Simulation summary

1. MoRe8 (I4/mmm): vdW-DF-cx (remark: doubtful: it includes the strain energy of another functional's geometry) heat of formation 0.27 eV/atom
2. La7 Se12 Y1 (C2): r²SCAN highest zone-center phonon frequency of the computed cell 202.3 cm^-1, enthalpy of mixing ΔH_mix from the Fddd end members La2Se3 and Y2Se3 -0.284 meV atom⁻¹
3. Ba1 La2 O4 (Fd-3m): r²SCAN+D4 average high-frequency dielectric constant 3.713, directionally averaged long-wavelength refractive index 1.927, optical anisotropy Δn (ne − no) 0.000
4. YScIn2N4 (Pmm2): PBEsol elastic Debye temperature θD 540.2 K